InGaZnO$_4$ in a low-density amorphous state at 4.75 g/cm³, O atom (bonded to 2 Ga and 1 Zn at 1.83 to 1.90 Å), defect-free, melt-quenched sample 8
functional: HSE06 on r2SCAN geometries
remark: such values missed their lab check; a learned potential made the glass; the sign means little, as η is near 1
¹⁷O quadrupole coupling constant (C_Q): 5.65 MHz